{"compound": "HfTi2Sn3B2O9N2", "space_group": "P312, trigonal", "method": "r²SCAN", "shear modulus [GPa]": 23}
{"compound": "KCuPtS3", "space_group": "C2/m, monoclinic", "method": "r²SCAN", "bulk modulus [GPa]": 57}